Computed values

[PBE0-D3(BJ)//ωB97X-D3(BJ)] polar dissociation of an isolated Al(SiH3)Cl molecule to AlCl⁺ and SiH3⁻ by electron impact (remark: not checked against measurements): 0 K thermochemical threshold energy = 8.98 eV
[PBE0-D3(BJ)//ωB97X-D3(BJ)] gas-phase ion-pair formation e⁻ + Sn(OH)(OiPr) → Sn(OiPr)⁺ + OH⁻ + e⁻ (remark: not checked against measurements): 0 K thermochemical threshold energy = 8.71 eV